Calculated properties

With DFT (r2SCAN), we obtain for CsNa3TiO4 (P-1) an energy above the convex hull of 0.0 meV/atom, a cohesive energy of 4.51 eV per atom and a crystal density of 3.50 g cm⁻³.